formula & case & method & remark & result \\
\hline
the aqueous cleavage of the Ti-N bond of Ti(OH)3-NHTi(OH)3 (a cluster model of the oxidised surface of a nitride of Ti) by HCl & 3 further explicit waters, etchant at 1 mol/L, its parts already together, a path on which the metal first binds the new group & LC-ωPBE-D3(BJ)/SMD//B3LYP-D4 & this method missed its lab check; in ωB97M-V/SMD it lies below a neighboring minimum, so is no barrier from that side; includes the metal's uptake of water; the metal may hold too few waters; forms with a further bridge, which can be much lower, were left out & Gibbs free energy of the first transition state (Ti-Cl bond formation) relative to the separated reactants at 25 °C -33.1 kJ mol⁻¹ \\
the aqueous cleavage of the Si-O bond of Si-OH at a corner of the cube Si8O12, whose other corners bear H (a cluster model of SiO2) by HF2⁻ & 3 further explicit waters, etchant at 1 mol/L, associative path & ωB97M-V/SMD//B3LYP-D4 & this method missed its lab check; in ωB97M-V/SMD it lies below a neighboring minimum, so is no barrier from that side & relative Gibbs energy of TS1 (Si-F bond forming and H transfer, 25 °C, separated reactants taken as zero) -1.2 kJ mol⁻¹ \\
Sc–O bond cleavage in Sc(OH)F(H2O)-OSc(OH)2(H2O) (a cluster model of Sc2O3) by HCl in aqueous solution & pathway with the new ligand coordinating to the metal first, 3 additional explicit waters, preformed etchant complex at 1 mol/L & LC-ωPBE-D3(BJ)/SMD//B3LYP-D4 & this method missed its lab check; the vibrations don't confirm a saddle; includes the metal's uptake of water; the metal may hold too few waters; forms with a further bridge, which can be much lower, were left out & Gibbs free energy of the first transition state (Sc-Cl bond formation) relative to the separated reactants at 25 °C -75.8 kJ mol⁻¹ \\
aqueous cleavage of the Si-H bond of Si(OSiH3)2(SiH3)-H (a cluster model of silicon's native oxide) by F⁻ & 1 M etchant, 3 more waters treated explicitly, associative channel & PBE0-D3(BJ)/SMD//B3LYP-D4 & this method missed its lab check; no saddle was found, so a constrained structure stands in for it & Gibbs free energy of the first transition state (Si-F bond formation) relative to the separated reactants at 25 °C 56.5 kJ mol⁻¹ \\
the aqueous cleavage of the Si-O bond of Si(CH3)(OH)2-OSi(OH)3 (a cluster model of a low-k organosilicate) by H3PO4 & 3 further explicit waters, etchant at 1 mol/L, associative path & r2SCAN-D4/SMD//B3LYP-D4 & this method missed its lab check; in ωB97M-V/SMD it lies below a neighboring minimum, so is no barrier from that side & Gibbs free energy of the first transition state (Si-O bond formation) relative to the separated reactants at 25 °C 67.2 kJ mol⁻¹ \\
hydrolysis of the Si–H bond of the silicon cluster model Si(SiH3)2F-H in water & associative route in pure H₂O, 3 explicit waters in addition to the reactants & ωB97M-V/SMD//B3LYP-D4 & this method missed its lab check; in ωB97M-V/SMD it lies below a neighboring minimum, so is no barrier from that side & first transition-state Gibbs energy referenced to infinitely separated reactants (silicon–oxygen bond formation and 2 hydrogen transfers, 25 °C) 63.8 kJ mol⁻¹ \\
oxidation of the Si–Si bond in the silicon cluster model SiH2F-SiH3 by HO2⁻ in aqueous solution & reactants plus 3 explicit H2O, etchant conc. 1 M, multistep oxidative route & LC-ωPBE-D3(BJ)/SMD//B3LYP-D4 & this method missed its lab check; no saddle was found, so a constrained structure stands in for it; in ωB97M-V/SMD it lies below a neighboring minimum, so is no barrier from that side & Gibbs free energy of the first transition state (Si-O bond formation) relative to the separated reactants at 25 °C 12.9 kJ mol⁻¹ \\
aqueous oxidation of the Si-H bond of SiH-H on an edge of a ten-atom cage cut from silicon and capped with H, as on a (100) face (a cluster model of silicon) by H2O2 & reactants plus 3 explicit H2O, etchant conc. 1 M, multistep oxidative route & r2SCAN-D4/SMD//B3LYP-D4 & this method missed its lab check; in ωB97M-V/SMD it lies below a neighboring minimum, so is no barrier from that side & first transition-state Gibbs energy referenced to infinitely separated reactants (silicon–oxygen bond formation and 2 hydrogen transfers, 25 °C) 83.1 kJ mol⁻¹ \\
aqueous cleavage of the Si-Si bond of SiH2(OH)-SiH2CH3 (a cluster model of carbon-doped silicon) by HF & 1 M etchant, 3 more waters treated explicitly, associative channel & PBE0-D3(BJ)/SMD//B3LYP-D4 & this method missed its lab check; in ωB97M-V/SMD it lies below a neighboring minimum, so is no barrier from that side & first transition-state Gibbs energy referenced to infinitely separated reactants (silicon–fluorine bond formation and 2 hydrogen transfers, 25 °C) 58.0 kJ mol⁻¹ \\
water-induced Si–O bond scission in aqueous Si(OH)3-OSi(OH)3 (a molecular model of SiO2) & associative route in pure H₂O, 2 explicit waters in addition to the reactants & PBE0-D3(BJ)/SMD//B3LYP-D4 & this method missed its lab check; in ωB97M-V/SMD it lies below a neighboring minimum, so is no barrier from that side & Gibbs free energy of the first transition state (Si-O bond formation) relative to the separated reactants at 25 °C 55.5 kJ mol⁻¹; relative Gibbs energy of TS2 (hydrogen transfer, 25 °C, separated reactants as zero) 75.9 kJ mol⁻¹ \\
aqueous oxidation of the Si-H bond of Si(OSiH3)3-H (a cluster model of silicon's native oxide) by H2O2 with HCl & nonconcerted oxidation, 3 additional explicit H₂O, 1 M preformed etchant complex & r2SCAN-D4/SMD//B3LYP-D4 & this method missed its lab check; in ωB97M-V/SMD it lies below a neighboring minimum, so is no barrier from that side & relative Gibbs energy of TS1 (Si-O bond forming and H transfer, 25 °C, separated reactants taken as zero) 74.3 kJ mol⁻¹ \\
aqueous cleavage of the Ge-O bond of GeH2(GeH3)-OH (a cluster model of germanium) by HF2⁻ & 1 M etchant, 3 more waters treated explicitly, associative channel & ωB97M-V/SMD//B3LYP-D4 & this method missed its lab check; no saddle was found, so a constrained structure stands in for it & relative Gibbs energy of TS1 (Ge-F bond forming and H transfer, 25 °C, separated reactants taken as zero) 54.8 kJ mol⁻¹; G_rel(TS2) at 25 °C (Ge–O bond rupture, isolated reactants = 0) 27.3 kJ mol⁻¹ \\